r²SCAN predicts that Na2(H2SeO3)(SeO4)·H2O (space group Cmc21) has an average Bader charge of Na of 0.90 e, an average Bader charge of H of 0.63 e, an average Bader charge of Se of 2.54 e and an average Bader charge of O of -1.17 e.
r2SCAN+rVV10 predicts that Ba<sub>3</sub>BiAs<sub>4</sub> (space group Immm, #71) has a shear modulus of elasticity of 20.1 GPa, a Young's modulus (Y) of 52.0 GPa, a ν of 0.30, a crystallographic density D<sub>x</sub> of 5.74 g/cm³, a bulk modulus −V(∂P/∂V) of 41.5 GPa and a universal anisotropy index (5G_V/G<sub>R</sub> + K<sub>V</sub>/K<sub>R</sub> − 6) of 0.50.